Calculated properties

Compound  Case  Functional  Remark  van der Waals surface coverage  Largest opening diameter [Å]  Mean thickness of the molecular layer, from the surface to each molecule's top atom [Å]
amorphous SiO2 with 4.1 OH/nm²  full inhibitor layer of imidazole (bound by imidazole → imidazole*), 1.45 nm² surface unit cell, packing density 4.8 molecules/nm²  r2SCAN+rVV10  one patch of a glass that a learned potential made; some protons have moved; the slab has a lower form; this layer may not form  0.88  2.0  4.0
amorphous Al2O3 with 7.2 OH per nm²  inhibitor layer of 2,2,6,6-tetramethyl-3,5-heptanedione (enol) (bound by Hthd + OH* → C11H19O2* + H2O), 1.11 nm² cell, 0.9 molecules per nm²  r2SCAN+rVV10  one patch of a glass that a learned potential made; the slab has a lower form  0.51  5.0  4.3
amorphous HfO2 with 6.7 OH/nm²  inhibitor layer of iodoethane (bound by EtI → C2H5* + I*), 1.19 nm² surface unit cell, packing density 0.8 molecules/nm²  r2SCAN+rVV10  one patch of a glass that a learned potential made  0.26  7.4  1.5
TiN(111) capped by 1 ML O in the next-layer N positions, with one in three O bearing H  inhibitor layer of trimethoxy(propyl)silane (bound by Si(nPr)(OMe)3 + H* → SiC5H13O2* + CH4O), 1.62 nm² surface unit cell, packing density 0.6 molecules/nm²  r2SCAN+rVV10  -  0.30  7.6  3.9
bare W(110)  full inhibitor layer of butyltrihydroxysilane (bound by Si(nBu)(OH)3 → SiC4H11O3* + ½ H2), 1.48 nm² cell, 5.4 molecules per nm²  r2SCAN+rVV10  its electronic state is in doubt; some protons have moved  1  0.0  8.9
clean (0001) surface of ruthenium  inhibitor layer of diethyl disulfide (bound by Et2S2 → 2 C2H5S*), 1.57 nm² surface unit cell, packing density 0.6 molecules/nm²  r2SCAN+rVV10  -  0.24  8.4  4.9
clean (110) surface of molybdenum  inhibitor layer of trimethoxy(phenyl)silane (bound by SiPh(OMe)3 → SiC9H13O3* + ½ H2), 1.54 nm² surface unit cell, packing density 0.7 molecules/nm²  r2SCAN+rVV10  -  0.41  6.2  6.3